| Crystal | Symmetry | System | Functional | Result |
|---|---|---|---|---|
| 1T-VSe2 | P-3m1 | at 0.5 GPa | optB88-vdW | electronic DOS in a window of about ±0.2 eV centered on the Fermi energy 0.646 states/eV per atom; ⟨v_F⟩ 1.690 10⁵ m/s; DOS spin polarization near E_F 61.44 %; Hill-averaged shear modulus G_H 23.49 GPa; E_VRH 58.89 GPa; C11 97.41 GPa |
| ZrIr3Ge4 | Pm | - | optPBE-vdW | electronic DOS in a window of about ±0.2 eV centered on the Fermi energy 0.450 states/eV per atom |